Calculated properties

r²SCAN+U predicts that Ti2F5 (C2/c) has a mean atomic volume of 13.7 Å³/atom. r²SCAN+rVV10 predicts that B₅PSe₂S₂ (P3m1) has a mean atomic volume of 14.3 Å³/atom.